CdCuF5 (space group P-1, #2) by DFT-r2SCAN → total magnetic moment per atom 0.00 μB/atom
MoCoRbCl6 (space group C2, #5) by r²SCAN+U+rVV10 → VB effective density of states at 300 K 9.3e+19 cm⁻³, valence-band separation E_v1 − E_v2 within the VBM spin channel 0.08 eV, energy separation between the spin-up and spin-down valence-band maxima 0.62 eV
potassium chlorite (space group Cmcm, #63) by DFT-HSE06 → calculated lowest direct bandgap 4.73 eV, calculated band gap with SOC 3.97 eV
C32H22CuF2N6S4 (space group C2/m, #12) by r²SCAN+rVV10 → electric field gradient V_zz at Cu 3.80 ×10²¹ V/m², EFG asymmetry (Cu) 0.54, magnitude of e²qQ/h at the Cu site 20.2 MHz, maximum copper nuclear quadrupole resonance (NQR) frequency 10.6 MHz, electric field gradient V_zz at S 18.8 ×10²¹ V/m², EFG asymmetry (S) 0.22
ZnIn2SnAs4 (space group I-42m) by GW (G0W0@HSE06) → calculated electronic band gap 0.66 eV
TlSeO4 (space group R32, #155) by DFT-r2SCAN → electric field gradient V_zz at Se -5.57 ×10²¹ V/m², EFG asymmetry (Se) 0.00
ZnRuNiTi (space group Pmmm, #47) by DFT-r2SCAN → electric field gradient V_zz at Ti 1.82 ×10²¹ V/m², EFG asymmetry (Ti) 0.46, magnitude of e²qQ/h at the Ti site 10.9 MHz, maximum titanium nuclear quadrupole resonance (NQR) frequency 2.28 MHz, electric field gradient V_zz at Ni -2.80 ×10²¹ V/m², EFG asymmetry (Ni) 0.93
SnCuNiY (space group F-43m, #216) by DFT-r2SCAN → mean Y Bader volume 14.2 Å^3, mean Ni Bader volume 16.6 Å^3, mean Cu Bader volume 15.6 Å^3, mean Sn Bader volume 22.4 Å^3
Mn2Pu (space group R-3m, #166) by DFT-r2SCAN (remark: metallic, and in good metals electrons carry most of the heat) → ratio of bulk to shear moduli (K/G) 1.23, longitudinal speed of sound 3.42 km s⁻¹, S-wave velocity V_S 2.14 km s⁻¹, average acoustic velocity 2.35 km s⁻¹, T_Debye 267 K, amorphous limit of the lattice thermal conductivity 0.62 W/mK
GaRhTi2 (space group Cmmm, #65) by DFT-r2SCAN → total magnetic moment per atom 0.00 μB/atom
RhCoFe2 (space group P4/mmm, #123) by DFT-r2SCAN → R(450 nm) 56 %, R(550 nm) 53 %, R(633 nm) 53 %, R(650 nm) 53 %
HfZrAs2Se2 (space group Imm2) by DFT-r2SCAN → B_0 102 GPa